Calculated properties

## a-InGaZnO4 cooled at a rate of 270 × 10¹² K/s, O atom (bonded to 1 In, 1 Ga and 2 Zn; 3.81 Å from the defect) at interstitial H (charge -1; as a hydroxyl; nearest metals Zn at 2.6 Å, Zn at 2.7 Å, Zn at 2.8 Å, In at 2.9 Å and In at 3.3 Å)
HSE06 on r2SCAN geometries results
remark: such values missed their lab check; a learned potential made the glass; metals trap two of the electrons, and in HSE06 such forms are almost never as stable as charge +1; includes a lasting rearrangement of the glass
electric quadrupole coupling constant C_Q of the O-17 nucleus: -2.89 MHz

## amorphous 2:1:3 indium-gallium-zinc oxide, O atom (bonded to 2 In and 1 Ga; 3.19 Å from the defect) at interstitial H (charge +1; as a hydroxyl; nearest metals Zn at 2.3 Å, Zn at 2.4 Å, Ga at 2.5 Å, In at 2.9 Å and In at 2.9 Å)
LAK on r2SCAN geometries results
remark: such values missed their lab check; a learned potential made the glass
electric quadrupole coupling constant C_Q of the O-17 nucleus: 3.72 MHz